Simulation summary

1. orthorhombic AcPd₂Al₃ (space group Cmcm): DFT-r2SCAN mean atomic volume 19.7 A^3/atom
2. crystal of GaAs with beryllium doping of 10^19.09 per cm³, thermally annealed at 550 °C following 720 °C growth at anion share 0.53 under hydrogen at 10^−1 bar: VASP (PBEsol) log₁₀(p/cm⁻³) 19.09, acceptor ionisation energy 0.0202 eV, log10 of the number of compensating elementary charges per cm³ 13.24, supersaturation Δμ -0.708 eV
3. (100) monoclinic Ba₂Ni₂Ga₃Ge surface (space group Cm), NSP calculation: DFT-r2SCAN γ_surf 0.64 J m⁻²
4. trigonal Sr₂MnFeO₆ (space group P3m1), neutral O-site vacancy (V_O), O-rich growth conditions: r2SCAN+U defect formation energy 1.48 eV
5. 4H polytype of SiC containing 10^19.1 B dopant atoms/cm³ after growth at 1400 °C in a 10^−1 bar hydrogen ambient with anion share 0.9: our DFT code (r2SCAN) (remark: hydrogen from H2 or its compound with the anion, whichever gives it the lower chemical potential) log₁₀(p/cm⁻³) 18.29, acceptor ionisation energy 0.165 eV, supersaturation Δμ 0.407 eV
6. monoclinic BiGa₂Al(BO₃)₄ (space group C2): DFT-r2SCAN E_form -2.40 eV/atom
7. tetragonal europium hydride chloride (space group P4/nmm): DFT-r2SCAN volumetric mass density 5.61 g/cm³, energy relative to competing phases -43 meV per atom, cohesive energy (E_coh) 3.71 eV/atom
8. InP with 2×10¹⁴ cm⁻³ C at +0.6% strain: effective-mass theory with HSE06 parameters and dopant level (remark: the next with an even envelope) splitting ΔE to the next level 27.3 meV
9. monoclinic LiCrGeO₄ (space group P2/m): r2SCAN+U largest local moment 2.40 μB, magnetization 0.00 T, E(lowest non-FM order) − E(FM) -52 meV per magnetic atom
10. CHBr₂(CN) structure: Quantum ESPRESSO (B86bPBE-XDM) lattice energy (U) 59.5 kJ mol⁻¹, molar vol. 70.1 cm³/mol
11. BP, doped with 10^17.4 cm⁻³ Be, grown at 830 °C with anion share 0.8: VASP (PBEsol with hybrid band edges) log₁₀(p/cm⁻³) 17.28, acceptor ionisation energy 0.0792 eV, log10 of the solubility limit in cm⁻³ 17.59, supersaturation Δμ -0.0821 eV
12. tetragonal Zn₂GeS₄ (space group I4̄): r2SCAN+rVV10 volumetric mass density 3.88 g/cm³, cohesive energy (E_coh) 3.54 eV/atom
13. tetragonal Ba₂Bi (space group I4/mmm): r2SCAN+rVV10 volumetric mass density 6.04 g/cm³, energy relative to competing phases 20 meV per atom, cohesive energy (E_coh) 3.34 eV/atom, N(EF) 0.41 per eV per atom
14. orthorhombic NbSn₃ (space group Cmce): r2SCAN+rVV10 mean atomic volume 25.7 A^3/atom
15. orthorhombic Pb₄Sn₂Ta₂O₁₃ (space group Imm2): r2SCAN+rVV10 magnetic moment 0.00 Bohr magnetons per atom
16. tetragonal CuHg₂AlTe₄ (space group I4̄2m): r2SCAN+rVV10 volumetric mass density 6.79 g/cm³, energy relative to competing phases 7 meV per atom, cohesive energy (E_coh) 2.69 eV/atom
17. Pt2GeTe (space group P3m1): DFT-r2SCAN mean atomic volume 21.1 A^3/atom
18. Ruddlesden-Popper dibarium stannate: r2SCAN+rVV10 Eb (hydrogenic donor) 28.38 meV, donor Bohr radius 15.4 Å, total (electronic + ionic) dielectric constant ε0 for screening of a point charge 16.3
19. orthorhombic Np₃Sn₅Si₂ (space group Cmmm): DFT-r2SCAN mean atomic volume 24.4 A^3/atom
20. orthorhombic AcPt (space group Cmcm): DFT-PBE magnetic moment 0.00 Bohr magnetons per atom
21. C15 ZrIr₂: DFT-r2SCAN volumetric mass density 15.69 g/cm³, energy relative to competing phases 117 meV per atom, cohesive energy (E_coh) 7.39 eV/atom, N(EF) 0.88 per eV per atom
22. HgPo (space group Fm-3m), (111) surface: r2SCAN+rVV10 (remark: perhaps lowered by a distortion) γ_surf 0.44 J m⁻²
23. Si grown at 1200 °C and doped with Ga to 10^19.1 cm⁻³: our DFT code (r2SCAN) log₁₀(p/cm⁻³) 19.10, supersaturation Δμ -0.599 eV
24. monoclinic TlCuO (space group C2/m): DFT-HSE06 computed minimum vertical gap between the valence and conduction bands 1.82 eV
25. thallium in copper at −1.5 GPa and 237 °C: PBEsol barriers and modes in the five-frequency model (remark: positive pressure is hydrostatic tension) log base 10 of the solute diffusivity in square centimeters per second -20.33
26. tetragonal Ba₂PdH (space group I4₁/amd): DFT-r2SCAN mean atomic volume 30.3 A^3/atom
27. monoclinic UVO₅F (space group C2/m): DFT-r2SCAN mean atomic volume 15.3 A^3/atom
28. TiC metal gate on 1.9 nm HfO₂ over 0.7 nm SiO₂ (cap plane: 1 Ti, oxygen plane: 3 N, contact plane: 4 Al): drift-diffusion with the PBEsol/HSE06 barrier threshold voltage 0.474 V
29. hexagonal LaIr₃Zn₂ (space group P6/mmm): DFT-PBE magnetic moment 0.00 Bohr magnetons per atom
30. (0001) rhombohedral Ba₂Sc₂Cu₁₃ surface (space group R3m): DFT-r2SCAN γ_surf 0.17 J m⁻²
31. benitoite-type BaSi₄O₉: DFT-r2SCAN volumetric mass density 3.80 g/cm³, energy relative to competing phases 9 meV per atom, cohesive energy (E_coh) 6.41 eV/atom
32. orthorhombic NaCaAs (space group Pnma): r2SCAN+rVV10 E_form -1.04 eV/atom